Calculated properties

transition-state theory on RPBE with r²SCAN+rVV10's prefactor predicts that an isolated Zn adatom at the A-type step (square microfacet) of Al(111) (remark: the same calculation in r2SCAN+rVV10 missed its lab check on barriers; the prefactor is assumed, and may be tenfold off; only a scale, as the barrier is under 3 kT) has a rate per path of descending the step by exchange (25 °C) of 2e+11 s⁻¹, a rate per path of descending the step by exchange (100 °C) of 3e+11 s⁻¹, a rate per path of descending the step by exchange (250 °C) of 4.8e+11 s⁻¹ and a rate per path of descending the step by exchange (400 °C) of 6.1e+11 s⁻¹. DFT (r2SCAN) predicts that NiGe (nickel monogermanide) (space group No. 62) (structure type MnP, b < a < c, shear plane (010), shear direction [001], all other σij = 0) has a volume change (at 1.4% shear strain) of 0.0 %, a volume change (at 3.5% shear strain) of 0.1 %, a volume change (at 7% shear strain) of 0.5 %, a volume change (at 8.8% shear strain) of 0.7 %, a volume change (at 9.2% shear strain) of 0.8 % and a volume change (at 9.6% shear strain) of 1.0 %. HISS gives a germanium vacancy (V_Ge) in the vicinity of the Ge(001)-HfO2 interface (in Ge, 3.2 Å from interface 1 (upper Ge(001) face in contact with HfO2), site coordinated by 4 Ge) (remark: one site in one model; includes a wider rearrangement of the stack; not converged with the cell's size; an unsure charge correction; the same calculation in HSE06 missed its lab check) an effective correlation energy U (charge 0) of -0.61 eV. r²SCAN on r²SCAN+rVV10 geometries gives a surface Ti atom (bonded to 5 O, and to O of the adsorbate; 1.2 Å below the adsorbate-free surface's top heavy atom; one of 2 alike) beside reacted acetylacetone (enol) (split into C5H7O2 (on Ti) and H (on O)) on bare rutile TiO2(110) (coverage 0.87 per nm²) (remark: other products may be lower) a Bader charge of Ti (ground state) of 2.34 e. PBEsol on r²SCAN+rVV10 geometries predicts that a wurtzite Al0.86B0.14N(0001) film sandwiched between two Mo(111) electrodes under short-circuit boundary conditions (monodomain layer 8 cation planes thick, lower-fraction cation ordered into zigzag chains, abrupt junctions, bcc Mo strained to be commensurate with the layer) (remark: the same calculation in HSE06 missed its lab check) has an electron barrier (interface that the polarization points away from) of 2.71 eV, an electron barrier (interface that the polarization points toward) of 2.01 eV, a hole barrier (interface that the polarization points away from) of 1.66 eV and a hole barrier (interface that the polarization points toward) of 2.36 eV. r²SCAN ΔSCF on r²SCAN+rVV10 geometries predicts that an F atom (bonded to Si) of intact adsorbed SiF4 on bare m-HfO2(001) surface (coverage 0.95 × 10¹⁴ cm⁻²) (remark: not checked against measurements; the surface is metastable, as it has a lower form; at best metastable, as a reacted form is lower; a bond of the surface opens) has a core-level F 1s binding-energy shift (relative to F bonded to Si in gaseous SiF4) of -1.76 eV, an initial-state part of the F 1s shift (relative to F bonded to Si in gaseous SiF4) of -0.41 eV and a final-state (screening) part of the F 1s shift (relative to F bonded to Si in gaseous SiF4) of -1.35 eV. r²SCAN+rVV10 gives polar orthorhombic (Pca21) ZrO2 with Ga on 6.25% of the cation sites and compensating vacancies on 1.56% of the O sites (clamped to the polar phase's (001) plane at +2% biaxial strain, in its own lowest orientation, one quasi-random Zr30Ga2O63 cell) a mean Bader charge of Ga of 2.00 e, a mean Bader charge of Zr of 2.69 e and a mean Bader charge of O of -1.34 e. r²SCAN+rVV10 gives wurtzite-type ZnO substituted with sodium on 8.33% of the cation sites and compensating oxygen vacancies on 4.17% of the oxygen sites (σ = 0, Zn44Na4O46 SQS (one configuration), homogeneous P reversal, wurtzite → h-BN-like → inverted wurtzite) a volume per cation site (at the transition state) of 22.81 Å³, a c/a ratio (at the transition state) of 1.288 and a theoretical band gap (at the transition state) of 1.00 eV. harmonic transition-state theory on optB88-vdW//rev-vdW-DF2 gives the splitting of surface-bound HI into hydrogen and iodine adatoms on the (111) face of rhodium already carrying 3.0 CH2CHCH2 per square nanometer (1.01 nm² surface supercell) (remark: the same calculation in rev-vdW-DF2 missed its lab check on clean surfaces' barriers; any barrier to entering the layer is left out; the saddle is mainly another motion than the bond's breaking) a log10 of the reaction probability per collision from the gas (300 °C, if the layer doesn't block it) of 0.0. r²SCAN+rVV10//rev-vdW-DF2 predicts that CHCHCHC adsorbed on Al-terminated Ni2Al3(10-11) (remark: the same calculation in rev-vdW-DF2 missed its lab check) has a formation energy (against CH4(g) and H2(g)) of 4.24 eV. hybrid DFT (HSE06) predicts that platinum incorporated on the zinc sublattice (PtZn) in ZnO (zinc monoxide) (charge -1, spin 1/2, about Cs symmetry, nucleus: Zn with 4 O at 1.96 to 1.97 Å, 5.02 Å from the atom with the most spin) (remark: the isotropic part lacks core polarization) has an isotropic ⁶⁷Zn hyperfine coupling a of 6.45 MHz and an axial ⁶⁷Zn hyperfine coupling b (A∥ = a + 2b) of 0.51 MHz. DFT (r2SCAN) predicts that an O atom (neighbours Ga at 1.85 Å (which has 4 O), Ga at 2.01 Å (5 O), In at 2.04 Å (6 O)) in amorphous In-Ga-Zn oxide (In:Ga:Zn = 1:4:1) (defect-free, quenched sample 7) (remark: not checked against measurements; a learned potential made the glass) has an initial-state O 1s binding-energy shift (relative to its element's mean in the defect-free film) of -0.36 eV. DFT (r2SCAN) predicts that InAlP2 (space group P-4m2) in which Zn replaces 3.12% of the Al atoms (3.4×10²⁰ cm⁻³) (long-range-ordered alloy, regularly spaced neutral dopants, constrained to the pristine r2SCAN cell, no SO coupling) (remark: not checked against measurements) has a shift of the valence band edge on doping (aligned at the host's cores) of 0.056 eV, a spectral weight kept by the valence band edge of 94 %, a share of the valence band edge on Zn of 1.3 %, a shift of the conduction band edge on doping (aligned at the host's cores) of 0.032 eV, a spectral weight kept by the conduction band edge of 99 % and a share of the conduction band edge on Zn of 0.3 %. HISS gives an O vacancy with added H near the interface of orthorhombic Hf0.5Zr0.5O2(100) on amorphous SiO2 (3.0 Å beyond interface 1, inside orthorhombic Hf0.5Zr0.5O2) (remark: one site in one model; a nearby site is lower; a lower state of another sort isn't counted; the passivant doesn't stay bonded at the defect; its depth differs with its charge; not checked against measurements) a passivation reaction energy (negative if exothermic) exchanging atoms with H2 molecules (Fermi level at mid-gap of orthorhombic Hf0.5Zr0.5O2) of -0.56 eV. DFT (PBEsol) gives t-phase Hf0.5Zr0.5O2 (P42/nmc) doped with 12.5% Gd (cation-site basis) and 6.25% F (anion-site basis) (zero stress, one Hf14Zr14Gd4O60F4 special quasirandom structure (SQS)) (remark: not checked against measurements) a shortest edge of the pseudocubic cell of 5.111 Å, a middle edge of the pseudocubic cell of 5.123 Å and a longest edge of the pseudocubic cell of 5.195 Å. HISS predicts that V_O+H near the interface of the Hf0.5Zr0.5O2/SiO2/Si(001) stack (d = 0.1 Å into a-Hf0.5Zr0.5O2 from the first SiO2/Hf0.5Zr0.5O2 interface (interface 2)) (remark: one site in one model; the defect moves or rebonds away from this site; includes a wider rearrangement of the stack; not checked against measurements) has a binding energy (positive if bound) relative to a free H atom (charge +1 before and after) of 2.36 eV. r²SCAN+rVV10 gives a shorted capacitor of tetragonal (P42/nmc) HfO2 (100) between Pt(110) electrodes (8 cation planes thick, clamped to the polar phase's lattice, pseudocubic indices, fourfold axis in the plane along the polar phase's long axis, fcc Pt strained to fit the film, abrupt single-domain model, at the wider of its two interfaces) (remark: not checked against measurements; the electrode is strained by up to 6.2%; the film didn't stay uniform, so its phase and any polarization are only the starting ones; an electrode reconstructed; the film reconstructed here) an areal density of contacts from the film's O to the electrode's Pt of 7.6 per nm², a shortest length of contacts from the film's O to the electrode's Pt of 2.03 Å, a mean length of contacts from the film's O to the electrode's Pt of 2.07 Å, an areal density of contacts from the film's Hf to the electrode's Pt of 15.3 per nm², a shortest length of contacts from the film's Hf to the electrode's Pt of 2.74 Å and a mean length of contacts from the film's Hf to the electrode's Pt of 3.13 Å. r²SCAN with half a core hole predicts that an O atom (neighbours In at 2.05 Å (which has 4 O), In at 2.20 Å (6 O), In at 2.45 Å (6 O), In at 2.49 Å (6 O); 2.19 Å from the defect) at an O vacancy (charge +2; the missing O was bonded to 2 In and 2 Zn; nearest metals In at 2.2 Å, Zn at 2.2 Å, In at 2.3 Å, Zn at 2.8 Å and Zn at 3.4 Å) in a-InZnO (In:Zn = 1:2) (broadening of 1 eV, energy axis shifted so the ZnO peak matches experiment) (remark: such values missed their lab check; a learned potential made the glass) has an onset of the O K-edge absorption (where the cross-section reaches 0.25 Mb) of 530.29 eV, a centroid of the O K-edge absorption (over 528 to 548 eV) of 537.81 eV, a peak energy of the O K-edge absorption (1st of 2 peaks) of 533.0 eV and a peak energy of the O K-edge absorption (2nd of 2 peaks) of 538.1 eV. harmonic transition-state theory on RPBE//rev-vdW-DF2 predicts that the reaction CoCp(CO)2* → Co(CO)2* + (Cp)* on Si-terminated CoSi2(111) precovered with 6.1 I per nm² (1.49 nm² surface supercell) (remark: the layer rearranges into a higher form than its reference, and a lower one may exist; the search may have missed a lower arrangement of the layer; a lower path may have been missed; only an estimate, as no saddle converged; may be too fast, as any rise to the separated fragments isn't counted; DFT didn't follow the whole path; the reactant is unbound in this method, so this means little) has a log10 of the forward rate constant in s⁻¹ (200 °C) of -26.2, a log10 of the forward rate constant in s⁻¹ (300 °C) of -19.6 and a log10 of the forward rate constant in s⁻¹ (400 °C) of -15.0. PBEsol on HSE06 geometries predicts that a pair made of scandium incorporated on the silicon sublattice and a carbon monovacancy (ScSi–VC) in 4H-carborundum (4H polytype, charge -2, spin 1/2, on the hexagonal site of C and the quasi-cubic site of Si, about Cs symmetry, nucleus: Si with 3 C at 1.90 to 1.95 Å, 2.73 Å from the atom with the most spin, mean of 2 alike) has a net spin on the atom (in its Voronoi cell) of 0.189 electrons. LAK on r²SCAN+rVV10 geometries gives 2H-MoS2 (P63/mmc) substitutionally doped with iodine to 7.7×10²⁰ cm⁻³ (2.08% of the sulfur sites) (bulk layered material, ordered neutral dopants, lattice constants fixed at pristine r2SCAN+rVV10 values, SOC neglected) (remark: not checked against measurements; its carriers are neither clearly free nor bound) a share of the conduction band edge on I of 2.1 % and a spin splitting of the conduction band edge (minority minus majority) of 0.055 eV. PBEsol ΔSCF on r²SCAN+rVV10 geometries gives a C atom (bonded to 3 H and Al; C-Al 1.97 Å; one of 2 alike) of intact adsorbed AlMe3 on Si(100)-(2×1), with one F on each dimer atom (coverage 0.85 per nm²) (remark: its lab check passed, but had no case like this; at best metastable, as a reacted form is lower) a core-level C 1s binding energy (from the vacuum level of the adsorbate-free surface, calibrated to one measured line) of 288.25 eV. r²SCAN ΔSCF on r²SCAN+rVV10 geometries gives a C atom (in C2H6ClO3Si; bonded to 3 H and Si) of the adsorbed product of the step O-SiMe2Cl* + O3 → O-SiMeCl(OOOMe)* (earlier: SiMe2Cl2 binds at O-H and loses Cl as HCl) on SiO2(101) (α-cristobalite, single SiOH: 4.9 nm⁻²) (coverage 0.61 × 10¹⁴ cm⁻²) (remark: its lab check passed, but had no case like this; the product may have lower forms) a core-level C 1s binding energy (from the vacuum level of the adsorbate-free surface, calibrated to one measured line) of 290.10 eV. r²SCAN+rVV10 with HSE06 band edges gives an interstitial tantalum atom (Ta_{i}) in GaAlSb2 (space group No. 115) (ordered alloy, under the most favorable growth conditions for the defect, Δμ_Ta = -0.41 eV relative to the elemental phase) (remark: a lower state may be missing; the defect may not keep this charge in a larger cell; not checked against measurements) a formation energy with Fermi level at valence band top (charge -2) of 7.02 eV.